PET-OMat-S (machine-learned potential) run on H2ZnO2, sheet, +2% biaxial strain in its plane (remark: without LO-TO splitting) finished: highest phonon wavenumber at q = 0 (without LO–TO splitting) = 3780 cm⁻¹
PBE run on Ag2TaNbO6 (R3, No. 146) (remark: without LO-TO splitting) finished: highest phonon wavenumber at q = 0 (without LO–TO splitting) = 739 cm⁻¹